| formula | space group | system | functional | result | measured |
|---|---|---|---|---|---|
| AgCu | P4/nmm | - | r2SCAN meta-GGA | unit cell dimension a 2.820 Å; length of lattice vector c 7.242 Å; mass density 9.882 g/cc; mean nearest-neighbor separation 2.586 Å; shortest nearest-neighbor distance 2.473 Å | AgCu (amorphous): density 9.75 g/cm³ (metallic glass) |
| MgO | P42/mnm, #136 | substitutional iron impurity at the magnesium site (FeMg), 1 in 16 | DFT-LDA | unit cell dimension a 5.442 Å; length of lattice vector c 3.249 Å; average distance from the impurity site to the 4 nearest atoms 1.974 Å; relative variation of the volume per atom 0.062 % | - |